DFT results

Calculations on SnIn₃Cu₂Au₂ in Pmm2 (+2% biaxial strain parallel to (010), zero out-of-plane strain) with r2SCAN yield a computed band gap of 0.0 eV.
Calculations on Cu₂AgNi in P2 (+4.5% (001) biaxial strain) with LDA yield an average volume per atom of 13 Å³ per atom.
With r2SCAN, we obtain for In3Sb in Pmm2 a N(E) within ~0.2 eV of EF of 0.365 states/eV per atom and an avg. Fermi velocity vF of 8.049 10⁵ m/s.
With MACE-MPA-0 (machine-learned potential), we obtain for Au₄BaP₂ in R3̄m a modulus of rigidity (Hill average) of 11.09 GPa, a polycrystalline Young's modulus (Hill) of 31.61 GPa, a C11 of 89.47 GPa, a C12 of 67.80 GPa, a C13 of 55.06 GPa and a C33 of 97.69 GPa.
With PBE, we obtain for In2AlGaO6 in R3 (-1% biaxial strain in the (0001) plane) an elastic strain energy of 2.987 meV atom⁻¹ and a direction-averaged in-plane stress σip (positive for tension) of -4.112 GPa.
Calculations on ordered Hf₀.₅Zr₀.₅S₂ in Pc with PBE yield a mean radius of the first coordination shell around the sulfur site of 2.625 Å.
With PBE, we obtain for tetragonal zircon BVO (ε_[110] = +1.2%, uniaxial) an electron effective mass of 1.25 m_0.
Calculations on Al₂LaCsGe₂ in Pmm2 (-1.2% (001) biaxial strain) with SevenNet-0 (machine-learned potential) yield an elastic strain energy of 1.465 meV atom⁻¹ and a direction-averaged in-plane stress σip (positive for tension) of -0.727 GPa.